Computed values

DFT (r2SCAN) run on Zr₂ZnN (P6₃/mmc) finished: plasma frequency = 3.76 eV, rms Fermi velocity = 4.85 ×10⁵ m/s, resistivity times mean free path = 17.4 ×10⁻¹⁶ Ω m², lowest plasma frequency = 2.64 eV, highest plasma frequency = 4.21 eV, resistivity times mean free path along best axis = 14.1 ×10⁻¹⁶ Ω m²
DFT (r2SCAN) run on Pd₈Sn₂Bi (Immm) finished: plasma frequency = 4.16 eV, rms Fermi velocity = 5.61 ×10⁵ m/s, resistivity times mean free path = 17.3 ×10⁻¹⁶ Ω m², lowest plasma frequency = 3.59 eV, highest plasma frequency = 4.47 eV, resistivity times mean free path along best axis = 15.1 ×10⁻¹⁶ Ω m²
DFT (r2SCAN) run on BaCu₂GaSe₄ (I-42m) finished: plasma frequency = 1.83 eV, rms Fermi velocity = 2.47 ×10⁵ m/s, resistivity times mean free path = 39.8 ×10⁻¹⁶ Ω m², lowest plasma frequency = 1.40 eV, highest plasma frequency = 2.02 eV, resistivity times mean free path along best axis = 33.5 ×10⁻¹⁶ Ω m²
r2SCAN+rVV10 run on Rb2Hg2Bi (Immm) finished: plasma frequency = 3.75 eV, rms Fermi velocity = 7.98 ×10⁵ m/s, resistivity times mean free path = 31.6 ×10⁻¹⁶ Ω m², lowest plasma frequency = 0.42 eV, highest plasma frequency = 4.73 eV, resistivity times mean free path along best axis = 21.1 ×10⁻¹⁶ Ω m²